Computed values

[r2SCAN] Mg3Ir2Al7 (C2/c): plasma frequency = 3.24 eV, r.m.s. Fermi speed = 4.83 ×10⁵ m/s, product of electrical resistivity ρ and carrier mean free path λ = 24.2 ×10⁻¹⁶ Ω m², smallest intraband plasma frequency = 2.61 eV, maximum Drude plasma frequency = 3.80 eV, electrical resistivity times electron mean free path (ρ·λ) for transport along the best axis = 19.5 ×10⁻¹⁶ Ω m²
[r2SCAN] Mn3Co2RhAs3 (Amm2): plasma frequency = 2.13 eV, r.m.s. Fermi speed = 2.53 ×10⁵ m/s, product of electrical resistivity ρ and carrier mean free path λ = 30.9 ×10⁻¹⁶ Ω m², smallest intraband plasma frequency = 2.00 eV, maximum Drude plasma frequency = 2.25 eV, electrical resistivity times electron mean free path (ρ·λ) for transport along the best axis = 24.7 ×10⁻¹⁶ Ω m²
[r2SCAN] YMg (P4/nmm): plasma frequency = 2.74 eV, r.m.s. Fermi speed = 3.05 ×10⁵ m/s, product of electrical resistivity ρ and carrier mean free path λ = 23.0 ×10⁻¹⁶ Ω m², smallest intraband plasma frequency = 2.33 eV, maximum Drude plasma frequency = 2.92 eV, electrical resistivity times electron mean free path (ρ·λ) for transport along the best axis = 21.0 ×10⁻¹⁶ Ω m²
[r2SCAN] IrTi3Hf2 (P63/mmc): plasma frequency = 2.28 eV, r.m.s. Fermi speed = 1.72 ×10⁵ m/s, product of electrical resistivity ρ and carrier mean free path λ = 17.8 ×10⁻¹⁶ Ω m², smallest intraband plasma frequency = 2.25 eV, maximum Drude plasma frequency = 2.34 eV, electrical resistivity times electron mean free path (ρ·λ) for transport along the best axis = 16.8 ×10⁻¹⁶ Ω m²
[r2SCAN] La2Zn2Si (C2/m): plasma frequency = 2.26 eV, r.m.s. Fermi speed = 2.56 ×10⁵ m/s, product of electrical resistivity ρ and carrier mean free path λ = 27.0 ×10⁻¹⁶ Ω m², smallest intraband plasma frequency = 2.03 eV, maximum Drude plasma frequency = 2.49 eV, electrical resistivity times electron mean free path (ρ·λ) for transport along the best axis = 22.6 ×10⁻¹⁶ Ω m²
[r2SCAN] Pd5YCaSi2 (P4/mmm): plasma frequency = 4.16 eV, r.m.s. Fermi speed = 4.83 ×10⁵ m/s, product of electrical resistivity ρ and carrier mean free path λ = 15.0 ×10⁻¹⁶ Ω m², smallest intraband plasma frequency = 4.12 eV, maximum Drude plasma frequency = 4.18 eV, electrical resistivity times electron mean free path (ρ·λ) for transport along the best axis = 14.2 ×10⁻¹⁶ Ω m²
[r2SCAN] Zn3FeTi8 (P4/mmm): plasma frequency = 3.30 eV, r.m.s. Fermi speed = 2.92 ×10⁵ m/s, product of electrical resistivity ρ and carrier mean free path λ = 14.1 ×10⁻¹⁶ Ω m², smallest intraband plasma frequency = 1.86 eV, maximum Drude plasma frequency = 3.82 eV, electrical resistivity times electron mean free path (ρ·λ) for transport along the best axis = 10.5 ×10⁻¹⁶ Ω m²
[r2SCAN] CrZr2Si2 (C2/m): plasma frequency = 1.70 eV, r.m.s. Fermi speed = 2.05 ×10⁵ m/s, product of electrical resistivity ρ and carrier mean free path λ = 38.7 ×10⁻¹⁶ Ω m², smallest intraband plasma frequency = 1.31 eV, maximum Drude plasma frequency = 2.00 eV, electrical resistivity times electron mean free path (ρ·λ) for transport along the best axis = 26.9 ×10⁻¹⁶ Ω m²
[r²SCAN+rVV10] Te2Se (P-3m1): plasma frequency = 4.34 eV, r.m.s. Fermi speed = 7.86 ×10⁵ m/s, product of electrical resistivity ρ and carrier mean free path λ = 23.4 ×10⁻¹⁶ Ω m², smallest intraband plasma frequency = 4.30 eV, maximum Drude plasma frequency = 4.43 eV, electrical resistivity times electron mean free path (ρ·λ) for transport along the best axis = 20.0 ×10⁻¹⁶ Ω m²
[r2SCAN] AlCo2Sc (Fm-3m): plasma frequency = 3.31 eV, r.m.s. Fermi speed = 4.04 ×10⁵ m/s, product of electrical resistivity ρ and carrier mean free path λ = 20.3 ×10⁻¹⁶ Ω m²
[r2SCAN] Zn4Au2Rh (I4/mmm): plasma frequency = 7.00 eV, r.m.s. Fermi speed = 8.91 ×10⁵ m/s, product of electrical resistivity ρ and carrier mean free path λ = 9.37 ×10⁻¹⁶ Ω m², smallest intraband plasma frequency = 6.67 eV, maximum Drude plasma frequency = 7.15 eV, electrical resistivity times electron mean free path (ρ·λ) for transport along the best axis = 9.18 ×10⁻¹⁶ Ω m²
[r2SCAN] NiIr4ZnGa2 (P4/mmm): plasma frequency = 5.05 eV, r.m.s. Fermi speed = 5.82 ×10⁵ m/s, product of electrical resistivity ρ and carrier mean free path λ = 14.1 ×10⁻¹⁶ Ω m², smallest intraband plasma frequency = 4.70 eV, maximum Drude plasma frequency = 5.22 eV, electrical resistivity times electron mean free path (ρ·λ) for transport along the best axis = 13.1 ×10⁻¹⁶ Ω m²
[r2SCAN] Al7Fe5Zr (Imm2): plasma frequency = 3.11 eV, r.m.s. Fermi speed = 3.47 ×10⁵ m/s, product of electrical resistivity ρ and carrier mean free path λ = 20.1 ×10⁻¹⁶ Ω m², smallest intraband plasma frequency = 2.63 eV, maximum Drude plasma frequency = 3.48 eV, electrical resistivity times electron mean free path (ρ·λ) for transport along the best axis = 16.8 ×10⁻¹⁶ Ω m²
[r2SCAN] Sn2SrBa2 (P4/mbm): plasma frequency = 1.62 eV, r.m.s. Fermi speed = 2.24 ×10⁵ m/s, product of electrical resistivity ρ and carrier mean free path λ = 44.3 ×10⁻¹⁶ Ω m², smallest intraband plasma frequency = 1.21 eV, maximum Drude plasma frequency = 2.23 eV, electrical resistivity times electron mean free path (ρ·λ) for transport along the best axis = 24.7 ×10⁻¹⁶ Ω m²
[r2SCAN] Zn2CaSr2 (P4/mbm): plasma frequency = 3.35 eV, r.m.s. Fermi speed = 3.80 ×10⁵ m/s, product of electrical resistivity ρ and carrier mean free path λ = 17.8 ×10⁻¹⁶ Ω m², smallest intraband plasma frequency = 3.33 eV, maximum Drude plasma frequency = 3.41 eV, electrical resistivity times electron mean free path (ρ·λ) for transport along the best axis = 17.3 ×10⁻¹⁶ Ω m²
[r2SCAN] Ru4Nb3Ge (R-3m): plasma frequency = 2.75 eV, r.m.s. Fermi speed = 2.51 ×10⁵ m/s, product of electrical resistivity ρ and carrier mean free path λ = 17.5 ×10⁻¹⁶ Ω m², smallest intraband plasma frequency = 2.15 eV, maximum Drude plasma frequency = 3.00 eV, electrical resistivity times electron mean free path (ρ·λ) for transport along the best axis = 15.1 ×10⁻¹⁶ Ω m²
[r2SCAN] Cu4ScY5 (P4/mmm): plasma frequency = 3.39 eV, r.m.s. Fermi speed = 3.96 ×10⁵ m/s, product of electrical resistivity ρ and carrier mean free path λ = 18.4 ×10⁻¹⁶ Ω m², smallest intraband plasma frequency = 1.20 eV, maximum Drude plasma frequency = 4.07 eV, electrical resistivity times electron mean free path (ρ·λ) for transport along the best axis = 12.9 ×10⁻¹⁶ Ω m²
[r2SCAN] BaCaMgZn (F-43m): plasma frequency = 3.31 eV, r.m.s. Fermi speed = 4.08 ×10⁵ m/s, product of electrical resistivity ρ and carrier mean free path λ = 20.3 ×10⁻¹⁶ Ω m²
[r2SCAN] MgCrZn4 (F-43m): plasma frequency = 4.46 eV, r.m.s. Fermi speed = 7.79 ×10⁵ m/s, product of electrical resistivity ρ and carrier mean free path λ = 21.2 ×10⁻¹⁶ Ω m², spin polarisation of the current = -87 %
[r2SCAN] CrFeCoAl (F-43m): plasma frequency = 0.55 eV, r.m.s. Fermi speed = 1.13 ×10⁵ m/s, product of electrical resistivity ρ and carrier mean free path λ = 201 ×10⁻¹⁶ Ω m², spin polarisation of the current = 60 %
[r2SCAN] Co3Mn5 (Cmmm): plasma frequency = 2.54 eV, r.m.s. Fermi speed = 3.50 ×10⁵ m/s, product of electrical resistivity ρ and carrier mean free path λ = 28.8 ×10⁻¹⁶ Ω m², smallest intraband plasma frequency = 2.41 eV, maximum Drude plasma frequency = 2.73 eV, electrical resistivity times electron mean free path (ρ·λ) for transport along the best axis = 26.1 ×10⁻¹⁶ Ω m²
[r2SCAN] Ag5TeO5 (C2/m): plasma frequency = 1.86 eV, r.m.s. Fermi speed = 5.20 ×10⁵ m/s, product of electrical resistivity ρ and carrier mean free path λ = 75.6 ×10⁻¹⁶ Ω m², smallest intraband plasma frequency = 0.73 eV, maximum Drude plasma frequency = 2.97 eV, electrical resistivity times electron mean free path (ρ·λ) for transport along the best axis = 29.7 ×10⁻¹⁶ Ω m²
[r2SCAN] MnSn2 (Fddd): plasma frequency = 3.72 eV, r.m.s. Fermi speed = 4.86 ×10⁵ m/s, product of electrical resistivity ρ and carrier mean free path λ = 19.0 ×10⁻¹⁶ Ω m², smallest intraband plasma frequency = 2.85 eV, maximum Drude plasma frequency = 4.19 eV, electrical resistivity times electron mean free path (ρ·λ) for transport along the best axis = 15.3 ×10⁻¹⁶ Ω m²
[r2SCAN] Zr5Pt (Cm): plasma frequency = 2.78 eV, r.m.s. Fermi speed = 2.23 ×10⁵ m/s, product of electrical resistivity ρ and carrier mean free path λ = 15.7 ×10⁻¹⁶ Ω m², smallest intraband plasma frequency = 2.30 eV, maximum Drude plasma frequency = 3.47 eV, electrical resistivity times electron mean free path (ρ·λ) for transport along the best axis = 10.7 ×10⁻¹⁶ Ω m²
[r2SCAN] Y2TiIr4P3 (P-4m2): plasma frequency = 2.10 eV, r.m.s. Fermi speed = 2.21 ×10⁵ m/s, product of electrical resistivity ρ and carrier mean free path λ = 26.5 ×10⁻¹⁶ Ω m², smallest intraband plasma frequency = 1.99 eV, maximum Drude plasma frequency = 2.15 eV, electrical resistivity times electron mean free path (ρ·λ) for transport along the best axis = 26.3 ×10⁻¹⁶ Ω m²
[r2SCAN] Pt2As (C2/m): plasma frequency = 5.29 eV, r.m.s. Fermi speed = 7.74 ×10⁵ m/s, product of electrical resistivity ρ and carrier mean free path λ = 14.9 ×10⁻¹⁶ Ω m², smallest intraband plasma frequency = 3.49 eV, maximum Drude plasma frequency = 6.64 eV, electrical resistivity times electron mean free path (ρ·λ) for transport along the best axis = 10.4 ×10⁻¹⁶ Ω m²
[r2SCAN] Ru4NiSc5 (P4/mmm): plasma frequency = 5.54 eV, r.m.s. Fermi speed = 6.00 ×10⁵ m/s, product of electrical resistivity ρ and carrier mean free path λ = 10.4 ×10⁻¹⁶ Ω m², smallest intraband plasma frequency = 5.51 eV, maximum Drude plasma frequency = 5.59 eV, electrical resistivity times electron mean free path (ρ·λ) for transport along the best axis = 10.4 ×10⁻¹⁶ Ω m²
[r2SCAN] Pt2RhTa3 (P4/mmm): plasma frequency = 6.15 eV, r.m.s. Fermi speed = 6.09 ×10⁵ m/s, product of electrical resistivity ρ and carrier mean free path λ = 8.46 ×10⁻¹⁶ Ω m², smallest intraband plasma frequency = 5.09 eV, maximum Drude plasma frequency = 6.61 eV, electrical resistivity times electron mean free path (ρ·λ) for transport along the best axis = 7.21 ×10⁻¹⁶ Ω m²
[r2SCAN] MnAu3In (P21/m): plasma frequency = 5.16 eV, r.m.s. Fermi speed = 8.43 ×10⁵ m/s, product of electrical resistivity ρ and carrier mean free path λ = 16.6 ×10⁻¹⁶ Ω m², smallest intraband plasma frequency = 2.93 eV, maximum Drude plasma frequency = 6.20 eV, electrical resistivity times electron mean free path (ρ·λ) for transport along the best axis = 11.9 ×10⁻¹⁶ Ω m²
[r2SCAN] InCo4Sc5 (P4/mmm): plasma frequency = 3.75 eV, r.m.s. Fermi speed = 5.20 ×10⁵ m/s, product of electrical resistivity ρ and carrier mean free path λ = 20.3 ×10⁻¹⁶ Ω m², smallest intraband plasma frequency = 3.10 eV, maximum Drude plasma frequency = 4.04 eV, electrical resistivity times electron mean free path (ρ·λ) for transport along the best axis = 16.6 ×10⁻¹⁶ Ω m²
[r2SCAN] RhNb8Si2Sb4 (I-42m): plasma frequency = 2.80 eV, r.m.s. Fermi speed = 3.20 ×10⁵ m/s, product of electrical resistivity ρ and carrier mean free path λ = 21.9 ×10⁻¹⁶ Ω m², smallest intraband plasma frequency = 2.78 eV, maximum Drude plasma frequency = 2.80 eV, electrical resistivity times electron mean free path (ρ·λ) for transport along the best axis = 21.8 ×10⁻¹⁶ Ω m²
[r²SCAN+rVV10] BiCoY3 (P21/m): plasma frequency = 2.20 eV, r.m.s. Fermi speed = 2.56 ×10⁵ m/s, product of electrical resistivity ρ and carrier mean free path λ = 28.6 ×10⁻¹⁶ Ω m², smallest intraband plasma frequency = 1.44 eV, maximum Drude plasma frequency = 3.10 eV, electrical resistivity times electron mean free path (ρ·λ) for transport along the best axis = 14.7 ×10⁻¹⁶ Ω m²